r2SCAN+rVV10 with HSE06 band edges run on face-centered cubic Pd(100) deposited on hexagonal BaAgP(10-10) (remark: this method failed a lab check: a barrier's change between two metals on one substrate) finished: electron barrier = 0.60 eV, hole barrier = 0.14 eV
r2SCAN+rVV10 with HSE06 band edges run on Ta(110)/Nb2O5(111) interface finished: electron barrier = 0.31 eV
r2SCAN+rVV10 with HSE06 band edges run on cubic Ba3SnO(110) deposited on rhombohedral BaTiO3(11-20) (remark: this method failed a lab check: a barrier's change between two metals on one substrate) finished: electron barrier = 0.18 eV, hole barrier = 3.48 eV
r2SCAN with HSE06 band edges run on Mo2S3/GaN(000-1) contact (remark: this method failed its lab check) finished: electron barrier = 1.92 eV, hole barrier = 1.23 eV
HSE06 run on boron replacing silicon at the interface between PtSi(001) and Si(001), impurity sheet density 0.84×10¹⁴ cm⁻² (remark: another sort of site lies lower; an idealized interface; the same calculation in r2SCAN failed its lab check) finished: electron barrier = 1.04 eV, hole barrier = 0.11 eV
r2SCAN+rVV10 with HSE06 band edges run on Cu(001) on KBr(110) (rock salt structure) finished: electron barrier = 2.05 eV
r2SCAN+rVV10 with HSE06 band edges run on body-centered cubic Li(100) deposited on orthorhombic LaBO3(101) (remark: this method failed a lab check: a barrier's change between two metals on one substrate) finished: electron barrier = 1.12 eV, hole barrier = 5.61 eV
r2SCAN with hybrid band edges run on a-Mg0.6Hf0.4O1.4/Si3Ge heterojunction (remark: a learned potential made the glass; this method failed its lab check) finished: electron barrier = 2.168 eV, hole barrier = 3.132 eV